Simulation summary

a-HfO2 with a surface OH coverage of 6.7 per nm², reaction C2H2N3* + H* → triazole at a full inhibitor layer of 1,2,4-triazole (bound by triazole + OH* → C2H2N3* + H2O; 4.2 per nm²), simulation cell cross-section 1.19 nm²; transition-state theory on rev-vdW-DF2//r2SCAN+rVV10 (remark: r2SCAN+rVV10 missed its lab check on layers' densities and losses; one patch of a glass that a learned potential made; other bonds change too); Arrhenius E_a,fwd at 250 °C 0.95 eV; log10 of the forward reaction rate constant in s⁻¹, T = 250 °C 4.6; log10 of the rate constant of the reverse reaction in s⁻¹ at 250 °C 5.4; Arrhenius activation energy for desorption of the gaseous product at 250 °C 1.28 eV; decadic logarithm of the rate constant for release of the gaseous product from the surface in s⁻¹ at 250 °C 4.9
a-TiO2 with a surface OH coverage of 4.1 per nm², reaction BuPO3H2* → BuPO3H2 at a full inhibitor layer of butylphosphonic acid (bound by BuPO3H2 + OH* → PC4H10O3* + H2O; 3.4 per nm²), simulation cell cross-section 1.46 nm²; transition-state theory on rev-vdW-DF2//r2SCAN+rVV10 (remark: r2SCAN+rVV10 missed its lab check on layers' densities and losses; from a constrained structure, not a true saddle; one patch of a glass that a learned potential made; with estimated vibrations); Arrhenius E_a,fwd at 250 °C 0.08 eV; log10 of the forward reaction rate constant in s⁻¹, T = 250 °C 12.7
amorphous Al2O3 with 7.2 OH per nm², reaction C3H7O* + H* → iPrOH at a full inhibitor layer of isopropanol (bound by iPrOH + OH* → C3H7O* + H2O; 3.6 per nm²), 1.11 nm² cell; transition-state theory on ωB97M-V//r2SCAN+rVV10 (remark: r2SCAN+rVV10 missed its lab check on layers' densities and losses; one patch of a glass that a learned potential made; the slab has a lower form); Arrhenius E_a,fwd at 250 °C 0.78 eV; log10 of the forward reaction rate constant in s⁻¹, T = 250 °C 5.1; log10 of the rate constant of the reverse reaction in s⁻¹ at 250 °C 8.7; Arrhenius activation energy for desorption of the gaseous product at 250 °C 0.91 eV; decadic logarithm of the rate constant for release of the gaseous product from the surface in s⁻¹ at 250 °C 8.8
amorphous SiO2 with 4.1 OH per nm², reaction C4H12NOSi* + H* → C4H13NOSi at a full inhibitor layer of bis(dimethylamino)dimethylsilane (bound by SiMe2(NMe2)2 + H* → SiC4H12N* + C2H7N; 2.1 per nm²), 1.45 nm² cell; transition-state theory on ωB97M-V//r2SCAN+rVV10 (remark: r2SCAN+rVV10 missed its lab check on layers' densities and losses; a lower path may exist; one patch of a glass that a learned potential made; the products lie above the transition state; the slab has a lower form); Arrhenius E_a,fwd at 250 °C 1.70 eV; log10 of the forward reaction rate constant in s⁻¹, T = 250 °C -3.5
bare TiN(100), reaction C5H13O2Si* → C3H7* + C2H6O2Si* at a full inhibitor layer of trimethoxy(propyl)silane (bound by Si(nPr)(OMe)3 → SiC5H13O2* + CH3O*; 1.7 per nm²), 1.78 nm² cell; transition-state theory on optB88-vdW//r2SCAN+rVV10 (remark: r2SCAN+rVV10 missed its lab check on layers' densities and losses; an unconfirmed saddle; the saddle may be that of another motion; with estimated vibrations); Arrhenius E_a,fwd at 250 °C 1.61 eV; log10 of the forward reaction rate constant in s⁻¹, T = 250 °C -2.1; log₁₀ of the forward reaction rate per surface site (s⁻¹) at 250 °C, back reaction ignored -2.1
clean (0001) facet of Co, reaction C4H9S* → C4H8 + SH* at a full inhibitor layer of butanethiol (bound by BuSH → C4H9S* + ½ H2; 6.1 per nm²), simulation cell cross-section 1.47 nm²; transition-state theory on rev-vdW-DF2//r2SCAN+rVV10 (remark: r2SCAN+rVV10 missed its lab check on layers' densities and losses; a higher saddle may lie on the way; with estimated vibrations); Arrhenius E_a,fwd at 250 °C 2.02 eV; log10 of the forward reaction rate constant in s⁻¹, T = 250 °C -6.3; log10 of the rate constant of the reverse reaction in s⁻¹ at 250 °C 2.0
Cu2O(100) slab with 5.6 bridge-bonded OH per nm² (native Cu oxide model), reaction C4H12NOSi* + H* → C4H13NOSi at a full inhibitor layer of bis(dimethylamino)dimethylsilane (bound by SiMe2(NMe2)2 + H* → SiC4H12N* + C2H7N; 1.4 per nm²), simulation cell cross-section 1.43 nm²; transition-state theory on HSE06-D3(BJ)//r2SCAN+rVV10 (remark: r2SCAN+rVV10 missed its lab check on layers' densities and losses; a higher saddle may lie on the way; the saddle may be that of another motion); Arrhenius E_a,fwd at 250 °C 2.63 eV; log10 of the forward reaction rate constant in s⁻¹, T = 250 °C -12.9; log10 of the rate constant of the reverse reaction in s⁻¹ at 250 °C 11.3
beta-Si3N4 (0001) with 6.0 OH and 6.0 NH groups per nm², reaction C4H12NOSi* + H* → C4H13NOSi at a full inhibitor layer of bis(dimethylamino)dimethylsilane (bound by SiMe2(NMe2)2 + H* → SiC4H12N* + C2H7N; 2.0 per nm²), simulation cell cross-section 1.50 nm²; transition-state theory on ωB97M-V//r2SCAN+rVV10 (remark: r2SCAN+rVV10 missed its lab check on layers' densities and losses; the products lie above the transition state; the slab has a lower form); Arrhenius E_a,fwd at 250 °C 2.72 eV; log10 of the forward reaction rate constant in s⁻¹, T = 250 °C -15.0